First-principles data

ordered InTe₀.₅Se₀.₅, two-dimensional crystal, biaxial in-plane strain ε = +2.25% by r2SCAN+SOC → energy relative to the unstrained cell 7.459 meV/atom, mean in-plane stress, positive in tension 1.331 N/m
AlNbO₄ in No. 65, (001) biaxial strain, ε∥ = +2%, ε⊥ = 0 by PET-OMat-S (machine-learned potential) → energy relative to the unstrained cell 11.44 meV/atom, mean in-plane stress, positive in tension 8.126 GPa
TiVO₄ in No. 113, -1% uniaxial deformation along [110] by PET-OMat-S (machine-learned potential) → energy relative to the unstrained cell 1.203 meV/atom, uniaxial stress, positive in tension -3.723 GPa
DyY in No. 187, +1.6% uniaxial deformation along [0001] by PET-OMat-S (machine-learned potential) → energy relative to the unstrained cell 1.189 meV/atom, uniaxial stress, positive in tension 0.755 GPa
ordered W₀.₅Mo₀.₅Ni in No. 25, ε_biax = +0.8% in the (100) plane by PET-OMat-S (machine-learned potential) → energy relative to the unstrained cell 1.962 meV/atom, mean in-plane stress, positive in tension 3.046 GPa
Ti₄Al₂CN in No. 164, ε_biax = -1% in the (0001) plane by SevenNet-0 (machine-learned potential) → energy relative to the unstrained cell 2.058 meV/atom, mean in-plane stress, positive in tension -2.453 GPa
Li3Al2Bi2 in C2/m, -2.4% biaxial strain in the (100) plane, other dimensions held by GGA-PBEsol (remark: doubtful) → energy relative to the unstrained cell 6.600 meV/atom
NiAgAl₂ in No. 160, ε_biax = -1.5% in the (0001) plane by GGA-PBEsol (remark: doubtful) → energy relative to the unstrained cell 4.721 meV/atom
Sr₂NbTiO₆ in No. 123, ε_biax = -1.5% in the (110) plane by PET-OMAD-S (machine-learned potential) → energy relative to the unstrained cell 6.096 meV/atom, mean in-plane stress, positive in tension -5.343 GPa
GaAl₂PAs₂ in No. 156, -1% uniaxial deformation along [0001] by GFN1-xTB (tight binding) → energy relative to the unstrained cell 0.707 meV/atom, uniaxial stress, positive in tension -1.040 GPa
ordered CdS₀.₇₅Te₀.₂₅ in No. 38, ε_biax = +2% in the (010) plane by Stillinger-Weber (force field) → energy relative to the unstrained cell 7.475 meV/atom, mean in-plane stress, positive in tension 2.174 GPa
Mg₃PdCu₈ in No. 115, sheared by +2.25% between the [100] and [001] axes by GGA-PBEsol (remark: doubtful) → energy relative to the unstrained cell 1.288 meV/atom
KY₂AgO₄ in No. 12, ε_biax = -1.6% in the (010) plane by PET-MAD-S 1.6 (machine-learned potential) → energy relative to the unstrained cell 4.611 meV/atom, mean in-plane stress, positive in tension -3.056 GPa
ordered MoS₀.₅SeTe₀.₅ in No. 156, sheared by +2.25% between the [11-20] and [0001] axes by LDA → energy relative to the unstrained cell 0.644 meV/atom, shear stress 0.461 GPa
AlGa3O6 in Cm, +1.5% biaxial strain in the (001) plane by GFN1-xTB (tight binding) → energy relative to the unstrained cell 3.925 meV/atom, mean in-plane stress, positive in tension 3.708 GPa
Li₂W₂O₇ in No. 2, ε_biax = -1% in the (001) plane by GGA-PBEsol → energy relative to the unstrained cell 1.190 meV/atom, mean in-plane stress, positive in tension -1.170 GPa